Computed values

* reaction Ru(cymene)(tmm)* → Ru(cyclo[C(C(CH3)2)CHCHC(CH3)CHCH])(tmm)* + H* on Ru(0001) precovered with 5.0 H per nm², 1.59 nm² cell, cymene: p-cymene, tmm: trimethylenemethane: r2SCAN+rVV10//rev-vdW-DF2 (remark: the same calculation in rev-vdW-DF2 missed its lab check on clean surfaces' barriers; the search may have missed a lower arrangement of the layer; any barrier to entering the layer is left out) transition-state energy relative to the gas-phase reactant -1.95 eV